| crystal | space group | system | functional | average bond length at the dopant site (10 nearest neighbors) [Å] | relative change in volume per atom [%] |
|---|---|---|---|---|---|
| Sn2Ni2CuAu3 | Amm2 | silver on the copper site (Ag_Cu), site fraction 1/4 | DFT (PBEsol) | 2.787 | -0.457 |